We ran r2SCAN shifted to the HSE06 gap on Rb2MgNiH6 [P-3m1] and found that its n_o(589 nm) is 1.87 and its index of refraction for c-polarized light (589 nm) is 2.11.

When MnScN2 [C2/m] is calculated with r2SCAN shifted to the HSE06 gap, the refractive index n_b at 589 nm is 3.44, the RI at 589 nm (39° from the c axis) is 3.45 and the refractive index at 589 nm for light polarized at 23° to a is 3.87.